DFT results

crystal, symmetry, case, theory, remark, result
monoclinic HfO2, P2_1/c, "substitutional Au impurity at the Hf site, total magnetic moment 1 μB for q = 0 and 0 μB for q = -1", DFT-HSE06, "one charge is never the lowest (negative U); the host also self-traps holes; from an extrapolated curve; such barriers missed their lab check, and real ones can be far lower", classical barrier for hole capture at charge state -1 (configuration-coordinate diagram) 0.00 eV; Marcus barrier for valence-band hole capture by the -1 charge state 0.01 eV
diamond cubic Si, Fd-3m, "Zn on Si's site next to interstitial Li, net spin 1 μB at charge 0 and 0 μB at charge -1", DFT-HSE06, "the carrier changes its orbital on the way; from an extrapolated curve; such barriers missed their lab check, and real ones can be far lower", "classical electron-capture energy barrier from the crossing of the configuration-coordinate curves, initial charge 0 0.78 eV; activation barrier for capture of an electron at charge 0, Marcus model 1.19 eV; Marcus barrier for valence-band hole capture by the -1 charge state 0.03 eV"